Calculations on β-Al0.5In0.25Ga1.25O3/β-(AlxGa1−x)2O3 (x = 0.25) on β-Al0.5In0.25Ga1.25O3(001) with a dielectric-dependent hybrid + SOC (remark: this method failed a lab check: barrier for holes) yield a valence band lineup (β-Al0.5In0.25Ga1.25O3 measured from β-Al0.5Ga1.5O3) of 0.0115 eV.
With a dielectric-dependent hybrid + SOC, we obtain for PbTiO3/CaHfxSn1−xO3 (x = 0.5) on NdScO3(001) a valence band lineup (PbTiO3 measured from CaHf0.5Sn0.5O3) of 1.76 eV, a theoretical band gap of PbTiO3 of 2.33 eV and a theoretical band gap of CaHf0.5Sn0.5O3 of 6.69 eV.
With a dielectric-dependent hybrid + SOC, we obtain for β-Ga2O3/β-(AlxGa1−x)2O3 (x = 0.125) on β-Ga2O3(010) (remark: this method failed a lab check: barrier for holes) a valence band lineup (β-Ga2O3 measured from β-Al0.25Ga1.75O3) of -0.0219 eV.
With HSE06 + SOC, we obtain for Al0.4375Ga0.5625N/AlN on AlN(10−10) (remark: this method failed a lab check: barrier for holes) a valence band lineup (Al0.4375Ga0.5625N measured from AlN) of 0.528 eV.
With a dielectric-dependent hybrid + SOC, we obtain for β-Al0.25In0.25Ga1.5O3/β-AlInxGa1−xO3 (x = 0.5) on β-AlIn0.5Ga0.5O3(−201) (remark: this method failed a lab check: barrier for holes) a valence band lineup (β-Al0.25In0.25Ga1.5O3 measured from β-AlIn0.5Ga0.5O3) of -0.0570 eV.
Calculations on β-Al0.25In0.25Ga1.5O3/β-(AlxGa1−x)2O3 (x = 0.75) on β-Al0.25Ga1.75O3(010) with a dielectric-dependent hybrid + SOC (remark: this method failed a lab check: barrier for holes) yield a valence band lineup (β-Al0.25In0.25Ga1.5O3 measured from β-Al1.5Ga0.5O3) of 0.144 eV.
Calculations on CaSnO3/AgNbO3 on La0.5Y0.5ScO3(001) with a dielectric-dependent hybrid + SOC yield a valence band lineup (CaSnO3 measured from AgNbO3) of -1.49 eV, a theoretical band gap of CaSnO3 of 4.79 eV and a theoretical band gap of AgNbO3 of 2.24 eV.
Calculations on β-Al0.25In0.5Ga1.25O3/β-Al1.25Ga0.75O3 on β-Ga2O3(010) with a dielectric-dependent hybrid + SOC (remark: this method failed a lab check: barrier for holes) yield a valence band lineup (β-Al0.25In0.5Ga1.25O3 measured from β-Al1.25Ga0.75O3) of 0.212 eV.
With a dielectric-dependent hybrid + SOC, we obtain for β-Al0.25Ga1.75O3/β-Al1.25Ga0.75O3 on β-Al0.25Ga1.75O3(001) (remark: this method failed a lab check: barrier for holes) a valence band lineup (β-Al0.25Ga1.75O3 measured from β-Al1.25Ga0.75O3) of 0.174 eV.
Calculations on Ge/Al0.5Ga0.5As0.6875P0.3125 on GaAs(110) with HSE06 + SOC yield a valence band lineup (Ge measured from Al0.5Ga0.5As0.6875P0.3125) of 1.03 eV, a theoretical band gap of Ge of 0.711 eV and a theoretical band gap of Al0.5Ga0.5As0.6875P0.3125 of 1.97 eV.
With HSE06 + SOC, we obtain for Ge/InxAl1−xP (x = 0.3125) on Ge(110) a valence band lineup (Ge measured from In0.3125Al0.6875P) of 1.43 eV, a theoretical band gap of Ge of 0.716 eV and a theoretical band gap of In0.3125Al0.6875P of 2.17 eV.
With HSE06 + SOC, we obtain for AlxGa1−xN (x = 0.1875)/AlxGa1−xN (x = 0.5625) on Al0.1875Ga0.8125N(10−10) (remark: this method failed a lab check: barrier for holes) a valence band lineup (Al0.1875Ga0.8125N measured from Al0.5625Ga0.4375N) of 0.241 eV.
With HSE06 + SOC, we obtain for In0.3125Ga0.6875N/Al0.875Ga0.125N on In0.0625Ga0.9375N(0001) (remark: this method failed a lab check: barrier for holes) a valence band lineup (In0.3125Ga0.6875N measured from Al0.875Ga0.125N) of 0.773 eV.
With HSE06 + SOC, we obtain for In0.75Ga0.25As0.5625P0.4375/In0.3125Al0.6875As0.875P0.125 on InP(001) a valence band lineup (In0.75Ga0.25As0.5625P0.4375 measured from In0.3125Al0.6875As0.875P0.125) of 0.141 eV and a theoretical band gap of In0.75Ga0.25As0.5625P0.4375 of 0.894 eV.
Calculations on InP/Zn0.5Cd0.5Se on InP(110) with HSE06 + SOC yield a valence band lineup (InP measured from Zn0.5Cd0.5Se) of 0.431 eV, a theoretical band gap of InP of 1.38 eV and a theoretical band gap of Zn0.5Cd0.5Se of 1.75 eV.
With HSE06 + SOC, we obtain for GaN/In0.0625Al0.8125Ga0.125N on GaN(0001) (remark: this method failed a lab check: barrier for holes) a valence band lineup (GaN measured from In0.0625Al0.8125Ga0.125N) of 0.462 eV.